First-principles data

gas-phase ligand-exchange TS for WBr₅ + SiH₂Cl₂ → WHBr₄ + SiHBrCl₂, doublet path
functional: ωB97X-D3(BJ)
imaginary frequency magnitude: 95 cm⁻¹
W···Si separation in the additional bonding contact between the reactants: 3.22 angstrom
Mayer bond order of the extra tungsten–silicon bond connecting the two reactant fragments: 0.15
sum of Hirshfeld charges on the atoms of the first reactant: 0.04 e
net spin population (α − β) on the first reactant moiety: 1.00

gas-phase ligand-exchange TS for Al(CH₃)₂Cl + BBr₃ → Al(CH₃)BrCl + BBr₂CH₃, singlet path
functional: ωB97X-D3(BJ)
imaginary frequency magnitude: 306 cm⁻¹
sum of Hirshfeld charges on the atoms of the first reactant: -0.15 e

the first transition state in the aqueous cleavage of the In-O bond of In(OH)F(H2O)-OIn(OH)2(H2O) (a cluster model of In2O3) by H2O2 (keeping its O-O bond), 3 further explicit waters, etchant at 1 mol/L, a path on which the metal first binds the new group; at this point: In-O forms
functional: B3LYP-D4/C-PCM
imaginary frequency magnitude: 88 cm⁻¹
∠(incoming group···central atom–leaving group): 85 degrees

the transition state of the gas-phase ligand exchange Rh(Me-amd)(CO)2 + SiH3N(CH3)2 → Rh(N(CH3)2)(CO)2 + SiH3N(C(CH3)(NCH3))(CH3), singlet path, step 1 of 2; Me-amd: N,N'-dimethylacetamidinate
functional: ωB97X-D3(BJ)
imaginary frequency magnitude: 62 cm⁻¹
sum of Hirshfeld charges on the atoms of the first reactant: -0.04 e